| crystal | space group | system | functional | biaxial modulus in the linear elastic regime [GPa] |
|---|---|---|---|---|
| Ir | Fm-3m | in biaxial tension in (100), equal strains in the plane, free along its normal | r²SCAN | 688 |
| molybdenum | No. 229 | (100) equi-biaxial tensile straining with free Poisson relaxation perpendicular to the plane | r²SCAN | 541 |